Calculated properties

[SevenNet-0 (machine-learned potential)] AlCaGa2 in Cmcm, no. 63 (remark: doubtful: the cell is unstable against strain in DFT): arithmetic mean of the Voigt and Reuss shear moduli = 9.77 GPa, Young's modulus (Voigt–Reuss–Hill average) = 27.50 GPa, Poisson's ratio (Hill) = 0.407, longitudinal sound velocity vl (polycrystalline) = 3.847 km s⁻¹, polycrystalline shear wave velocity = 1.526 km s⁻¹, Debye characteristic temperature from elastic data = 188.3 K
[MACE-MPA-0 (machine-learned potential)] Hf2VNbN4 in P3m1: arithmetic mean of the Voigt and Reuss shear moduli = 142.9 GPa, Young's modulus (Voigt–Reuss–Hill average) = 362.0 GPa, elastic stiffness coefficient c11 = 471.2 GPa, elastic stiffness coefficient c12 = 148.2 GPa, elastic stiffness coefficient c13 = 156.7 GPa, elastic stiffness coefficient c33 = 460.8 GPa
[DFT-r2SCAN] Ra2LaAsO6 in Fm-3m: arithmetic mean of the Voigt and Reuss shear moduli = 68.34 GPa, Young's modulus (Voigt–Reuss–Hill average) = 175.7 GPa, Poisson's ratio (Hill) = 0.285, longitudinal sound velocity vl (polycrystalline) = 5.251 km s⁻¹, polycrystalline shear wave velocity = 2.879 km s⁻¹
[PET-MAD-S 1.6 (machine-learned potential)] RbKZn2F6 in Fm-3m: arithmetic mean of the Voigt and Reuss shear moduli = 39.63 GPa, Young's modulus (Voigt–Reuss–Hill average) = 102.5 GPa, ω_max(Γ) of the simulation cell = 524.5 cm^-1, mixing energy relative to KZnF3 and RbZnF3 in the Pm-3m structure = 1.963 meV/atom, Poisson's ratio (Hill) = 0.293, longitudinal sound velocity vl (polycrystalline) = 5.467 km s⁻¹
[PET-OMat-S (machine-learned potential)] BeCdSe2 in Pmc2_1, no. 26: arithmetic mean of the Voigt and Reuss shear moduli = 25.33 GPa, Young's modulus (Voigt–Reuss–Hill average) = 66.08 GPa, Poisson's ratio (Hill) = 0.304, longitudinal sound velocity vl (polycrystalline) = 4.218 km s⁻¹, polycrystalline shear wave velocity = 2.237 km s⁻¹, Debye characteristic temperature from elastic data = 262.1 K
[PET-OMAD-S+D3(BJ) (machine-learned potential)] AsClI2Mg3 in Pm, no. 6: arithmetic mean of the Voigt and Reuss shear moduli = 7.67 GPa, Young's modulus (Voigt–Reuss–Hill average) = 20.79 GPa, ω_max(Γ) of the simulation cell = 367.1 cm^-1, Poisson's ratio (Hill) = 0.355, longitudinal sound velocity vl (polycrystalline) = 3.149 km s⁻¹, polycrystalline shear wave velocity = 1.492 km s⁻¹
[PET-MAD-S 1.6 (machine-learned potential)] Ca4N2HCl in R-3m: arithmetic mean of the Voigt and Reuss shear moduli = 35.61 GPa, Young's modulus (Voigt–Reuss–Hill average) = 85.23 GPa, elastic stiffness coefficient c11 = 131.9 GPa, elastic stiffness coefficient c12 = 31.46 GPa, elastic stiffness coefficient c13 = 29.45 GPa, elastic stiffness coefficient c33 = 42.10 GPa
[PET-OMat-S (machine-learned potential)] As3Ge4Li4P in R3m, no. 160: arithmetic mean of the Voigt and Reuss shear moduli = 22.67 GPa, Young's modulus (Voigt–Reuss–Hill average) = 55.38 GPa, elastic stiffness coefficient c11 = 90.88 GPa, elastic stiffness coefficient c12 = 18.95 GPa, elastic stiffness coefficient c13 = 17.58 GPa, elastic stiffness coefficient c33 = 36.11 GPa
[PET-OMat-S (machine-learned potential)] CaSr4Te5 in I4/mmm, no. 139: arithmetic mean of the Voigt and Reuss shear moduli = 20.47 GPa, Young's modulus (Voigt–Reuss–Hill average) = 50.73 GPa, elastic stiffness coefficient c11 = 57.98 GPa, elastic stiffness coefficient c12 = 27.75 GPa, elastic stiffness coefficient c13 = 11.31 GPa, elastic stiffness coefficient c33 = 75.15 GPa
[LC-ωPBE] BaCa2Zn3O3S3 in R3: arithmetic mean of the Voigt and Reuss shear moduli = 36.23 GPa, Young's modulus (Voigt–Reuss–Hill average) = 93.61 GPa, ω_max(Γ) of the simulation cell = 559.4 cm^-1, mixing energy relative to BaZnOS and CaZnOS in the P3m1 structure = -6.190 meV/atom, Poisson's ratio (Hill) = 0.292, longitudinal sound velocity vl (polycrystalline) = 5.391 km s⁻¹
[DFT-PBEsol] CsGeO6I in P312: arithmetic mean of the Voigt and Reuss shear moduli = 26.82 GPa, Young's modulus (Voigt–Reuss–Hill average) = 69.61 GPa, elastic stiffness coefficient c11 = 160.5 GPa, elastic stiffness coefficient c12 = 70.98 GPa, elastic stiffness coefficient c13 = 17.74 GPa
[PET-MAD-S 1.6+D3(BJ) (machine-learned potential)] S3Sb4SeTe2 in R3m, no. 160: arithmetic mean of the Voigt and Reuss shear moduli = 21.10 GPa, Young's modulus (Voigt–Reuss–Hill average) = 53.37 GPa, elastic stiffness coefficient c11 = 77.83 GPa, elastic stiffness coefficient c12 = 25.04 GPa, elastic stiffness coefficient c13 = 24.12 GPa, elastic stiffness coefficient c33 = 47.48 GPa